DFT results

| crystal | system | functional | remark | change from r2SCAN in the barrier to migrate 10 Å from its lowest site [eV] |
|---|---|---|---|---|
| an extra Ag atom in organosilicate glass (SiCOH) with two methyl groups to three Si | charge +1, mean over cells | RPA on r2SCAN's orbitals | not checked against measurements; the glass is a bond-switching model; from 1 of 4 cells | 0.06 |